Simulation summary

| Compound | Space group | Method | Remark | Result |
|---|---|---|---|---|
| Zn3PCl3 | Pm | r²SCAN | without LO-TO splitting | highest phonon wavenumber at q = 0 (without LO–TO splitting) 413 cm⁻¹ |
| tetragonal ZrPt5As | #123 | HSE06 | doubtful: it includes the strain energy of another functional's geometry | formation energy -0.9 eV per atom |